Computed values

surface scission of the Ni–CH₃CH(CH₃)NC(CH₂)NCH(CH₃)CH₃ bond, Ni(CH₃CH(CH₃)NC(CH₂)NCH(CH₃)CH₃)* → Ni* + CH₃CH(CH₃)NC(CH₂)NCH(CH₃)CH₃*, on NiSi(111) with mixed Ni/Si termination
functional: rev-vdW-DF2
remark: this method puts whole depositions too far uphill
reaction energy with each species adsorbed separately: -0.05 eV

dissociation of cyclic CH(SiH₃)CHCHCHCH* into (Cp)* + SiH₃* on Si-terminated TaSi₂(101̄2)
functional: optB88-vdW//rev-vdW-DF2
remark: not checked against measurements; an adsorbed state has a lower form, perhaps behind a barrier
reaction energy with each species adsorbed separately: -0.49 eV

the reaction CCHCH2CH(O)CHC* + O* → CCHCH(O)CH2CC* + OH* on W(110)
functional: r2SCAN+rVV10//rev-vdW-DF2
remark: not checked against measurements
reaction energy with each species adsorbed separately: 0.22 eV

surface reaction MoOCl₃(ads) + AlH₃(ads) → AlH₃Cl(ads) + MoOCl₂(ads) on Mo(110)
functional: RPBE//rev-vdW-DF2
remark: this method puts whole depositions too far uphill; a bond is so stretched that an adsorbate may be little more than its pieces
reaction energy with each species adsorbed separately: -0.33 eV

reaction Al(CH3CH(CH2)CH3)2(EtCp)* → Al(CH3CH(CH2)CH3)(EtCp)* + CH3CH(CH2)CH3* on Al/Co-terminated CoAl(110)
functional: rev-vdW-DF2
remark: this method puts whole depositions too far uphill; the program warned about an electronic state
reaction energy with each species adsorbed separately: -0.59 eV

Al(CH₃)₂Cl₂* → Al(CH₃)Cl₂* + CH₃* on Al/Sc-terminated Al₃Sc(111)
functional: RPBE//rev-vdW-DF2
remark: this method puts whole depositions too far uphill
reaction energy with each species adsorbed separately: -0.09 eV

the reaction Mo((CH3)3CN)(N(CH3)2)* → Mo((CH3)3CN)* + N(CH3)2* on Si-terminated Mo3Si(110)
functional: RPBE//rev-vdW-DF2
remark: this method puts whole depositions too far uphill
reaction energy with each species adsorbed separately: 0.48 eV

hydrogen-passivated silicon (001) surface with 2×1 periodicity, reaction H* + H* → H2(g) (recombinative desorption) at facing atoms of two dimer rows (Ge-H and Ge-H), 2.36 nm² supercell
functional: RPBE//r2SCAN+rVV10
remark: not checked against measurements
reaction energy including product desorption: 1.47 eV

NiCl* dissociation to Ni* and Cl* on the Ni(111) surface
functional: rev-vdW-DF2
remark: this method puts whole depositions too far uphill
reaction energy with each species adsorbed separately: 0.01 eV

*AlH₂F → *AlH₂ + *F on the Al/Ni-terminated NiAl(110) facet
functional: optB88-vdW//rev-vdW-DF2
remark: this method puts whole depositions too far uphill
reaction energy with each species adsorbed separately: 0.80 eV

bare Pt(111) surface, reaction Hf(NMe2)4 → C8H23HfN4* + H* (by C-H scission; Hf(NMe2)4 = tetrakis(dimethylamido)hafnium) at a full inhibitor layer of bis(dimethylamino)dimethylsilane (bound by SiMe2(NMe2)2 → SiC6H17N2* + ½ H2; 1.2 per nm²), surface cell area 1.67 nm²
functional: optB88-vdW//r2SCAN+rVV10
remark: not checked against measurements; other bonds change too
E(adsorbed products) − E(separated reactants): -1.33 eV

otherwise H-passivated 4H-SiC(0001̄), reaction C2H5* → H* + C2H4(g) (β-hydride elimination; the group's β H atom goes to the C atom that bore the alkyl) at two neighbouring top atoms (C-C2H5 and C-H), 0.98 nm² supercell
functional: ωB97M-V//r2SCAN+rVV10
remark: not checked against measurements
reaction energy including product desorption: 0.92 eV
pre-desorption reaction energy (to adsorbed products): 0.73 eV
ΔE_des of the gaseous product: 0.19 eV

OH- and H-passivated Si(100)-(2×1) with one of each on every dimer and the OH groups lined up on a single side of the row, reaction O-H* + MoO2Cl2 → O-MoO2Cl* + HCl, surface cell area 1.18 nm²
functional: rev-vdW-DF2//r2SCAN+rVV10
remark: not checked against measurements
E(adsorbed products) − E(separated reactants): -0.25 eV
reaction energy to the fully separated products, referenced to the separated reactants: -0.16 eV
gaseous product desorption energy: 0.09 eV

the reaction AlH3F* → AlH3* + F* on Al/Rh-terminated RhAl(110)
functional: optB88-vdW//rev-vdW-DF2
remark: this method puts whole depositions too far uphill
reaction energy with each species adsorbed separately: 1.01 eV

Cu native-oxide surrogate, Cu₂O(100) with 5.6 bridging OH per square nanometer, reaction HfCl4 → HfCl3* + Cl* (with one of the surface's OH pulled off it and onto the Hf), surface cell area 1.43 nm²
functional: r2SCAN+rVV10
remark: not checked against measurements
E(adsorbed products) − E(separated reactants): -2.00 eV

non-crystalline Al₂O₃ with 7.2 surface OH groups per square nanometer, reaction TiCl4 → TiCl3* + Cl*, surface cell area 1.11 nm²
functional: rev-vdW-DF2//r2SCAN+rVV10
remark: not checked against measurements; one patch of a glass that a learned potential made; other bonds change too; the slab has a lower form
E(adsorbed products) − E(separated reactants): -1.06 eV

reaction CH₃C* + O* → CH₂C* + OH* on the Ru(101̄5) surface
functional: r2SCAN+rVV10//rev-vdW-DF2
remark: not checked against measurements
reaction energy with each species adsorbed separately: -0.09 eV

Al(CH₃)Cl₂(ads) → AlCl₂(ads) + CH₃(ads) on Al₃Ta(110) with Al termination
functional: optB88-vdW//rev-vdW-DF2
remark: this method puts whole depositions too far uphill
reaction energy with each species adsorbed separately: 0.65 eV

reaction Ti(N(CH3)2)3(Cp)* → Ti(N(CH3)2)3* + (Cp)* on Al-terminated γ-TiAl(110)
functional: rev-vdW-DF2
remark: this method puts whole depositions too far uphill
reaction energy with each species adsorbed separately: -0.98 eV

Si₃₆O₇₅H₆ model of amorphous SiO₂ with a 1:6 OH-to-Si ratio, reaction Si-OH + HF → Si-F + H2O of one molecule with one Si-OH bond, site-averaged over 3 representative bonds
functional: PBE0-D3(BJ) on r2SCAN+rVV10 geometries
remark: the same calculation in r2SCAN+rVV10 missed its lab check on reaction energies; the glass is a bond-switching model
energy of reaction (referenced to the free gas and pristine glass, with the byproduct desorbed to the gas phase, negative when favorable): -0.25 eV

non-crystalline SiO₂ with 4.1 surface OH groups per square nanometer, reaction [C6H4N3]* + MoO2Cl2 → Cl* + [C6H4N3]MoO2Cl at a full inhibitor layer of benzotriazole (bound by benzotriazole + OH* → C6H4N3* + H2O; 2.1 per nm²), less one molecule per cell,, surface cell area 1.45 nm²
functional: r2SCAN+rVV10
remark: not checked against measurements; one patch of a glass that a learned potential made; the reference layer relaxed to a lower form; the separated products may be too high; the slab has a lower form
reaction energy to the fully separated products, referenced to the separated reactants: 0.84 eV

OH/NH-covered β-Si₃N₄(0001), with 6.0 OH nm⁻² and 6.0 NH nm⁻², reaction O-H* + HfCp2Cl2 → O-Hf(C5H5)Cl2* + CpH (HfCp2Cl2 = dichlorobis(cyclopentadienyl)hafnium), surface cell area 1.50 nm²
functional: rev-vdW-DF2//r2SCAN+rVV10
remark: not checked against measurements; the slab has a lower form
E(adsorbed products) − E(separated reactants): -0.49 eV
reaction energy to the fully separated products, referenced to the separated reactants: -0.42 eV
gaseous product desorption energy: 0.08 eV

non-crystalline TiO₂ with 4.1 surface OH groups per square nanometer, reaction [C2H3O2]* + Hf(NMe2)4 → NMe2* + [C2H3O2]Hf(NMe2)3* (Hf(NMe2)4 = tetrakis(dimethylamido)hafnium) at a full inhibitor layer of acetic acid (bound by AcOH + OH* → C2H3O2* + H2O; 4.1 per nm²), surface cell area 1.46 nm²
functional: r2SCAN+rVV10
remark: not checked against measurements; in the adsorbed product the ligand only bridges to the surface; one patch of a glass that a learned potential made
E(adsorbed products) − E(separated reactants): -0.71 eV

vitreous Si₂N₂O, reaction Si-O + H2 → Si-H + H-O of one molecule with one Si-O bond, for one 1.64 Å Si–O bond selected for low transition-state energy, attacked Si coordinated by 1 O and 3 N, leaving O by 2 Si, Si–O–Si angle 115°
functional: r2SCAN on r2SCAN+rVV10 geometries
remark: the same calculation in r2SCAN+rVV10 missed its lab check on reaction energies; a learned potential made the glass; the attacked bond doesn't fully break
energy of the product minus that of the free molecule plus the empty glass: 1.20 eV

CCCCC* fragmentation step giving CCC* + C2* on an Ir(111) slab
functional: RPBE//rev-vdW-DF2
remark: not checked against measurements
reaction energy with each species adsorbed separately: 0.44 eV

the reaction (CH3)3CN* → CH3C(CH3)N* + CH3* on N-terminated ε-TaN(10-11)
functional: r2SCAN+rVV10//rev-vdW-DF2
remark: not checked against measurements
reaction energy with each species adsorbed separately: -0.18 eV

the reaction H2O* + O* → 2 OH* on Si-terminated tetragonal MoSi2(112) precovered with 14.5 O per nm², 1.24 nm² cell
functional: RPBE//rev-vdW-DF2
remark: not checked against measurements; the surface itself rearranges; the layer rearranges into a lower form than its reference; the layer has a lower arrangement that the search missed; may include a further rebuilding of the surface
reaction energy with each species adsorbed separately: -0.07 eV

dissociation of adsorbed HCHO to adsorbed CH₂ and O on Sc/Si-terminated ScSi(010) (unit cell with c < a < b)
functional: r2SCAN+rVV10//rev-vdW-DF2
remark: not checked against measurements; the program warned about an electronic state
reaction energy with each species adsorbed separately: -0.65 eV

reaction W((CH3)3CN)* → W(CH3C(CH2)(CH3)N)* + H* on Si-terminated tetragonal WSi2(112)
functional: r2SCAN+rVV10//rev-vdW-DF2
remark: this method puts whole depositions too far uphill
reaction energy with each species adsorbed separately: -0.20 eV

bare Cu(111) surface, reaction SiPh(OMe)3 → C9H13O3Si* + H* (by C-H scission; SiPh(OMe)3 = trimethoxy(phenyl)silane), surface cell area 1.48 nm²
functional: r2SCAN+rVV10
remark: not checked against measurements
E(adsorbed products) − E(separated reactants): -0.81 eV

vitreous GeO₂, reaction Ge-O + HF → Ge-F + H-O of one molecule with one Ge-O bond, at one 1.76 Å bond picked as typical, with the attacked Ge bonded to O at 1.74, O at 1.76, O at 1.76 and O at 1.77 Å, and the leaving O to 2 Ge at an angle of 126° to the bond
functional: PBE0-D3(BJ) on r2SCAN+rVV10 geometries
remark: the same calculation in r2SCAN+rVV10 missed its lab check on reaction energies; a learned potential made the glass; the attacked bond doesn't fully break
energy of the product minus that of the free molecule plus the empty glass: 0.19 eV

reaction Rh(PF3)* → Rh* + PF3* on Rh(111) precovered with 3.0 PF3 per nm², supercell area of 1.01 nm²
functional: optB88-vdW//rev-vdW-DF2
remark: this method puts whole depositions too far uphill
reaction energy with each species adsorbed separately: -0.09 eV